Experimentally, unstrained USb2 (P4/nmm) has a band gap of 0 eV (a metal, no gap). At the r²SCAN level, USb2 (P4/nmm) (+1.5% uniaxial strain along [110], other dimensions held) shows a calculated band gap of 0.00 eV. According to GGA-PBEsol, Al8 Cu3 Pt1 Ru4 (Amm2, no. 38) has a volume of 13.2 Å³/atom. According to r²SCAN, S1 Sn1 Te1 (I2₁2₁2₁, no. 24) has an a of 6.063 Å, a b of 6.606 Å, a lattice parameter c of 10.54 Å, a density ρ of 4.379 g cm⁻³ and a mean nearest-neighbour distance of 2.540 Å. At the HSE level, Li5 O5 P1 (C2/m, no. 12) shows a calculated band gap of 5.71 eV.